formula & case & method & remark & ΔE$_{removal}$ at the most favorable site found, with any ligands drawn from the surface [eV] \\
\hline
HBr-adsorbed a-InGaZnO$_4$ (7.7 HBr/nm², initially bare surface) & removal of one surface atom as H2O(g), periodic surface cell, 1.16 nm² in area & RPBE//r²SCAN+rVV10 & not checked against measurements; a rebuilt layer, which a real surface needn't reach; an upper bound; one patch of a glass that a learned potential made & 1.40 \\